formula & symmetry & system & method & remark & result \\
\hline
YScCu2O2Te2 & P4mm & - & M11 & - & calculated minimum direct energy gap 6.821 eV \\
Hf$_{3}$BN & No. 160 & - & DFT (PBEsol) & - & B$_{0}$ 159 GPa \\
Rb$_{2}$NaLiZn$_{2}$O$_{4}$ & No. 8 & - & DFT (PBEsol) & - & calculated minimum direct energy gap 1.664 eV \\
BaSr$_{3}$Sn$_{2}$S$_{8}$ & No. 5 & - & DFT (PBEsol) & - & mean electronic dielectric constant ε$_{∞}$ 5.361; orientationally averaged refractive index in the long-wavelength limit 2.315 \\
Ga$_{2}$AlN$_{2}$P & No. 44 & biaxially strained by +2.4% in the (001) plane & rMGGAC & doubtful: the run may have ended in a false, metastable or unconverged electronic or spin state & calculated minimum direct energy gap 1.091 eV \\
Sc2N & P63mc & - & HSE06 hybrid DFT & - & B$_{0}$ 111 GPa \\
CaLaIrIn & No. 38 & - & HSE06 hybrid DFT & - & calculated E$_{g}$ 0.00 eV \\
CaIrRuSn$_{2}$ & No. 119 & - & HSE06 hybrid DFT & - & lowest Γ-point phonon frequency excluding acoustic modes (imaginary reported as negative) 79.84 cm⁻¹ \\
ordered PtSe$_{0.5}$S$_{0.5}$ & No. 69 & - & PBE0 & - & calculated E$_{g}$ 2.03 eV \\
MoPt$_{3}$ & No. 59 & biaxially strained by -0.8% in the (100) plane & r2SCAN meta-GGA & - & cell volume per atom 15.1 A^3/atom \\
AgPdAu$_{6}$ & No. 139 & - & r2SCAN meta-GGA & without LO-TO splitting & top zone-centre optical mode 163 cm⁻¹ \\
V$_{3}$Mo$_{2}$Rh & No. 123 & in the Ta$_{3}$Mo$_{2}$Rh lattice & DFT (PBEsol) & - & ρ × λ parallel to the c axis 18.55 10⁻¹⁶ Ω m² \\